DFT results

We ran PBEsol on neutral Mg_Pt (site 5 of 5) in tetragonal Mg3ScPt12 in P4/mmm, tetragonal (simulation box of 32 atoms) and found that its density of states within about 0.4 eV of the Fermi level is 0.670 states/eV per atom.
When tetragonal Al4SbTe3 in I4/mmm, tetragonal is calculated with WC, the density of states within about 0.4 eV of the Fermi level is 0.329 states/eV per atom.